First-principles data

| Formula | System | Method | Remark | p-projected spin magnetization within the atom's PAW sphere [electrons] |
|---|---|---|---|---|
| ferroelectric orthorhombic HfO2 | hydrogen interstitial defect complexed with substitutional carbon on the oxygen site (H_i–C_O), charge 0, spin 1/2, on the O site with 3 Hf at a mean 2.10 Å, about C1 symmetry, nucleus: O with 3 Hf at 2.03 to 2.18 Å, 2.78 Å from the atom with the most spin | HSE06 | this charge is never the stable one; the electron may be partly the host's own | 0.029 |